{"compound": "Mg2SrAsP", "space_group": "P3m1", "system": "(1,1) superlattice", "method": "SOGGA", "mean electronic relative permittivity": 8.672, "long-wavelength refractive index (mean over directions)": 2.945}
{"compound": "TiTlAu3S4", "space_group": "P-43m", "method": "PBEsol", "mean electronic relative permittivity": 8.981, "long-wavelength refractive index (mean over directions)": 2.997, "birefringence (extraordinary less ordinary index)": 0.000}
{"compound": "Zr3Si4C7", "space_group": "R3m", "method": "r²SCAN", "remark": "doubtful", "mean electronic relative permittivity": 12.15, "long-wavelength refractive index (mean over directions)": 3.486}
{"compound": "PbPtYLi", "space_group": "F-43m", "system": "with the lattice vectors of LiYPtSn", "method": "PBEsol", "remark": "doubtful", "mean electronic relative permittivity": 23.44, "long-wavelength refractive index (mean over directions)": 4.841}
{"compound": "ordered ZnS0.5Se0.5", "space_group": "C2", "method": "PBEsol", "mean electronic relative permittivity": 6.737, "long-wavelength refractive index (mean over directions)": 2.596}
{"compound": "Ba3SiO5", "space_group": "P-43m", "method": "PBEsol", "mean electronic relative permittivity": 3.605, "long-wavelength refractive index (mean over directions)": 1.899, "birefringence (extraordinary less ordinary index)": 0.000}
{"compound": "Cd2Mg2SeS3", "space_group": "P1", "method": "PBEsol", "mean electronic relative permittivity": 5.707, "long-wavelength refractive index (mean over directions)": 2.389}
{"compound": "InAgTe2", "space_group": "I-42m", "system": "(110) in-plane biaxial strain of +1%", "method": "PBEsol", "remark": "doubtful", "mean electronic relative permittivity": 9.394, "long-wavelength refractive index (mean over directions)": 3.065, "measured": "unstrained InAgTe2 (I-42d): electronic permittivity = 11.9 (298 K); unstrained InAgTe2 (chalcopyrite, I-42d): refractive index = 3.4"}